Calculated properties

According to RPBE on rescaled r2SCAN geometries, cleavage through a sheet of Ta on Ir sites in the (111) plane of Ir (Fm-3m) (3.91 Ta per nm² or 1 per 4 primitive cells of the plane, neutral cell, cut between atomic planes 2.22 Å apart) (remark: the same calculation in r2SCAN missed its lab check) has a change in relaxed work of separation per Ta atom (bulk-to-surface segregation energy, negative if embrittling) of 0.39 eV and a relative change in relaxed work of separation with respect to the pure crystal of 5.8 %.